Calculated properties

Task: estimate the HISS result for a Si dangling bond with two C back-bonds and one N back-bond near the nitridated SiO$_{2}$/4H-SiC(11-20) interface (0.6 Å into the 4H-SiC from interface 2, total charge 0, reaction: Si• + H2 → Si-H + H) (remark: one path at one site in one model; the end was held apart, and is no minimum; a doubtful saddle; no saddle lies above both ends; the same calculation in HSE06 missed its lab check).
Answer: reverse barrier 0.00 eV

Q: What does r2SCAN-D4//ωB97X-D3(BJ) give for the reactant complex of the gas-phase reaction Si(CH3)3(NHSi(CH3)3) + C6H5OH → Si(CH3)3(OC6H5) + Si(CH3)3(NH2) (singlet; second reactant: a molecular model of a phenolic hydroxyl; surface modeled: an oxidised carbon mask, or a resist) (remark: not checked against measurements)?
A: The ΔH(298 K) relative to separated reactants is -33.1 kJ/mol.

Q: What does optB88-vdW//rev-vdW-DF2 give for CCCHO(a) → CCCO(a) + H(a) on the Rh(211) facet (remark: the same calculation in rev-vdW-DF2 missed its lab check)?
A: The intrinsic activation energy of the surface step, from the adsorbed reactant is 0.48 eV.

Q: What does DFT (r2SCAN) give for a Ga atom (bonded to 5 O; 2.91 Å from the defect) at interstitial H (charge +1; as a hydroxyl; nearest metals In at 2.6 Å, In at 2.7 Å, In at 2.8 Å, Ga at 2.9 Å and In at 3.5 Å) in amorphous In-Ga-O with In:Ga = 3:1 (remark: such values missed their lab check; a learned potential made the glass)?
A: The ⁷¹Ga quadrupolar coupling constant C_Q is -17.3 MHz and the electric field gradient asymmetry parameter is 0.41.

Q: What does DD-PBE0 on HSE06 geometries give for N on Si's site in β-Si3N4 [P63/m] (charge 0, spin 1/2, about C1 symmetry, nucleus: N with 3 N at 1.41 to 1.44 Å, part of the defect and with the most spin)?
A: The isotropic ¹⁴N hfcc is 117 MHz, the ¹⁴N anisotropic hyperfine constant b (A∥ = a + 2b) is 29.6 MHz, the C$_{Q}$(¹⁴N) is -5.48 MHz and the integrated spin magnetization in the atom's Voronoi volume is 0.462 electrons.

Task: estimate the transition-state theory on ωB97M-V//r2SCAN+rVV10 result for the reaction C3H8(g) → CH(CH3)2* + H* (dissociative adsorption; CH(CH3)2 goes to the Al rest atom and H to the Al adatom) at an adatom and the nearest rest atom (bare Al and bare Al) on clean AlN(0001)-2×2 with Al adatoms (1.00 nm² cell) (remark: r2SCAN+rVV10 missed its lab check on barriers).
Answer: log10 of the gas-surface reaction rate in s⁻¹ per free site at a reactant gas pressure of 1 Torr and 1100 °C -0.9, log10 of the gas-surface reaction rate in s⁻¹ per free site at a reactant gas pressure of 1 Torr and 1350 °C -0.4 and log10 of the gas-surface reaction rate in s⁻¹ per free site at a reactant gas pressure of 1 Torr and 1600 °C 0.1

Q: What does LAK on r2SCAN geometries give for a Ga atom (neighbours O at 1.89, 1.91 and 1.93 Å; nearest metal Zn at 2.81 Å; 2.07 Å from the defect) with the most spin in its sphere at an O vacancy holding one H (charge 0; as H on metal; the missing O was bonded to 2 Ga and 1 Zn; nearest metals Ga at 1.7 Å, Ga at 2.1 Å, Zn at 2.2 Å, Ga at 3.1 Å and Ga at 3.3 Å) in amorphous Ga-Zn-O with Ga:Zn = 2:1 (remark: not checked against measurements; a learned potential made the glass; it may ionize in a larger cell; the isotropic part lacks core polarization; this form is never the stable one in HSE06)?
A: The A$_{iso}$(⁶⁹Ga) is 3535 MHz, the gallium-69 principal hyperfine value of least magnitude is 3467 MHz, the principal ⁶⁹Ga hyperfine coupling constant of intermediate magnitude is 3468 MHz and the largest-magnitude ⁶⁹Ga A-tensor principal component is 3670 MHz.

Task: estimate the a collision-limit estimate on PBE0-D3(BJ) result for the gas-phase reaction Ag(hfac)(PH3) → Ag(hfac) + PH3 (hfac: hexafluoroacetylacetonato) (remark: not checked against measurements).
Answer: log₁₀ of the upper-bound high-pressure-limit rate coefficient in s⁻¹ at 200 °C 2.6, log₁₀ of the upper-bound high-pressure-limit rate coefficient in s⁻¹ at 300 °C 5.1 and log₁₀ of the upper-bound high-pressure-limit rate coefficient in s⁻¹ at 400 °C 6.8